amorphous InGaZnO4, In atom (bonded to 5 O; 3.74 Å from the defect) at an O vacancy holding one H (charge -1; as H on metal; the missing O was bonded to 1 In and 2 Zn; nearest metals Zn at 1.9 Å, In at 2.2 Å, Zn at 2.4 Å, Ga at 3.0 Å and Zn at 3.5 Å) by r2SCAN meta-GGA (remark: such values missed their lab check, which had only other elements; a learned potential made the glass; metals trap two of the electrons, and in HSE06 such forms are almost never as stable as charge +1) => quadrupole coupling C_Q of ¹¹⁵In 219 MHz, field-gradient asymmetry η 0.78
a-In–Ga–Zn–O with cation ratio In:Ga:Zn = 10:1:1, In atom (bonded to 4 O at 2.03 to 2.10 Å), defect-free, quenched sample 3 by r2SCAN meta-GGA (remark: such values missed their lab check, which had only other elements; a learned potential made the glass) => quadrupole coupling C_Q of ¹¹⁵In -113 MHz, field-gradient asymmetry η 0.87
non-crystalline In2O3, In atom (bonded to 6 O; to 5 O without the defect; 2.58 Å from the defect) at interstitial H (charge +1; as a hydroxyl; nearest metals In at 2.5 Å, In at 2.6 Å, In at 2.7 Å, In at 2.7 Å and In at 2.7 Å) by HSE06 on r2SCAN geometries (remark: such values missed their lab check, which had only other elements; a learned potential made the glass) => quadrupole coupling C_Q of ¹¹⁵In 118 MHz
a-In–Ga–Zn–O with cation ratio In:Ga:Zn = 4:1:1, In atom (bonded to 6 O; 3.74 Å from the defect) at interstitial H (charge -1; as a hydroxyl; nearest metals Ga at 2.5 Å, In at 2.6 Å, In at 2.7 Å, Ga at 2.8 Å and In at 3.1 Å) by r2SCAN meta-GGA (remark: such values missed their lab check, which had only other elements; a learned potential made the glass; metals trap two of the electrons, and in HSE06 such forms are almost never as stable as charge +1; includes a lasting rearrangement of the glass) => quadrupole coupling C_Q of ¹¹⁵In 152 MHz, field-gradient asymmetry η 0.22
a-In–Ga–Zn–O with cation ratio In:Ga:Zn = 4:2:3, In atom (bonded to 6 O; 3.21 Å from the defect) at interstitial H (charge -1; as H on metal; nearest metals Zn at 1.7 Å, In at 2.0 Å, Zn at 2.4 Å, Ga at 3.2 Å and In at 3.2 Å) by r2SCAN meta-GGA (remark: such values missed their lab check, which had only other elements; a learned potential made the glass; usually not the lowest form at this charge) => quadrupole coupling C_Q of ¹¹⁵In -155 MHz, field-gradient asymmetry η 0.57
a-In–Ga–Zn–O with cation ratio In:Ga:Zn = 2:1:1, In atom (bonded to 4 O and 1 H; to 5 O without the defect; 1.92 Å from the defect) at an O vacancy holding one H (charge -1; as H on metal; the missing O was bonded to 3 In and 1 Zn; nearest metals Zn at 1.8 Å, In at 2.2 Å, In at 2.7 Å, In at 2.8 Å and In at 3.4 Å) by HSE06 on r2SCAN geometries (remark: such values missed their lab check, which had only other elements; a learned potential made the glass; it may ionize in a larger cell; metals trap two of the electrons, and in HSE06 such forms are almost never as stable as charge +1) => quadrupole coupling C_Q of ¹¹⁵In -184 MHz